Crystal, Case, Theory, Remark, Isotropic hyperfine parameter a for ²⁷Al [MHz], Axial part b of the aluminum-27 hyperfine interaction (A∥ = A_iso + 2b) [MHz]
corundum (aluminum oxide), "lanthanum-lanthanum pair (La_Al–La_Al), charge -1, spin 1/2, about C1 symmetry, nucleus: Al with 6 O at 1.80 to 2.06 Å, 3.39 Å from the atom with the most spin", r2SCAN on HSE06 geometries, the isotropic part lacks core polarization, 35.8, 1.14
w-aluminum nitride, "silicon-titanium pair (Si_Al–Ti_Al), charge 0, spin 1, about C1 symmetry, nucleus: Al with 4 N at 1.84 to 1.90 Å, 3.16 Å from the atom with the most spin", hybrid DFT (HSE06), the isotropic part lacks core polarization, 10.6, 0.77